Computed values

Compound  System  Theory  Remark  Result
hydrogen-terminated silicon (111) with one Si-H bond per top-layer atom  etch step (*Si)3Si• + HBr(g) → (*Si)3SiBr + H(g) (the dangling bond taking Br from HBr), in-plane cell area of 1.15 nm²  r2SCAN+rVV10  not checked against measurements  adsorption energy before reaction (negative if bound) -0.30 eV; reaction energy (from the separated reactants to the separated products) 0.20 eV; reaction energy (from the separated reactants to the adsorbed products, before desorption) 0.17 eV; desorption energy of the gaseous product 0.04 eV
otherwise H-covered Si(001)-2×1  reaction PH3(g) → PH2* + H* (dissociative adsorption) at the two atoms of one dimer (bare Ge and bare Ge), 2.36 nm² cell  ωB97M-V//r2SCAN+rVV10 with a CCSD(T) cluster correction  not checked against measurements  adsorption energy before reaction (negative if bound) -0.96 eV; reaction energy (from the separated reactants to the product) -1.90 eV
α-cristobalite SiO2(101) with 4.9 single silanols per nm²  reaction O-H* + Mo(NtBu)2(NMe2)2 → O-Mo(NtBu)2(NMe2)* + HNMe2 (first ligand exchange), 1.63 nm² cell  RPBE//r2SCAN+rVV10  not checked against measurements  adsorption energy before reaction (negative if bound) 0.29 eV; reaction energy (from the separated reactants to the separated products) -0.42 eV; reaction energy (from the separated reactants to the separated products, at the best site found) -0.36 eV; reaction energy (from the separated reactants to the adsorbed products, before desorption) 0.54 eV; desorption energy of the gaseous product -0.95 eV
β-Si3N4(0001) with respective NH2 and NH surface densities of 6.0 and 6.0 nm⁻²  reaction N-H* + SiH2(NHtBu)2 → N-SiH(NHtBu)2* + H2 (first ligand exchange), simulation cell of area 1.50 nm²  rev-vdW-DF2//r2SCAN+rVV10  not checked against measurements  adsorption energy before reaction (negative if bound) -0.56 eV; reaction energy (from the separated reactants to the separated products) -1.02 eV; reaction energy (from the separated reactants to the adsorbed products, before desorption) -1.09 eV; desorption energy of the gaseous product 0.08 eV
adsorbate-free GaAs(001)-β2(2×4)  reaction PH3(g) → PH2* + H* (dissociative adsorption) at the two atoms of one dimer (bare As and bare As), at a top dimer, A_cell = 2.55 nm²  HSE06-D3(BJ)//r2SCAN+rVV10  not checked against measurements  adsorption energy before reaction (negative if bound) -0.93 eV; reaction energy (from the separated reactants to the product) 0.09 eV
AlN(0001), with three F for every four top Al atoms  etch step *AlF2 + HCl(g) → *AlF2-Cl + H (on 1 N) (HCl splitting its H-Cl bond), cell area 1.00 nm²  HSE06-D3(BJ)//r2SCAN+rVV10  not checked against measurements; the polar slab has an unscreened field  adsorption energy before reaction (negative if bound) -1.32 eV
clean amorphous HfO2 surface  etch step *Hf + *OH + HCl(g) → *Hf-Cl + H2O(g) (HCl turning OH into H2O; once the site has reacted with 1 HCl), cell area 1.19 nm²  HSE06-D3(BJ)//r2SCAN+rVV10  not checked against measurements; one patch of a glass that a learned potential made  adsorption energy before reaction (negative if bound) -0.49 eV; reaction energy (from the separated reactants to the separated products) 0.06 eV; reaction energy (from the separated reactants to the adsorbed products, before desorption) -0.28 eV; desorption energy of the gaseous product 0.34 eV
GaP(110) (clean surface)  reaction Ga(CH3)3(g) → Ga(CH3)2* + CH3* (dissociative adsorption; Ga(CH3)2 goes to the P atom and CH3 to the Ga atom) at two bonded surface atoms (bare Ga and bare P), simulation cell of area 1.25 nm²  r2SCAN+rVV10  not checked against measurements  adsorption energy before reaction (negative if bound) -1.14 eV; reaction energy (from the separated reactants to the product) -1.50 eV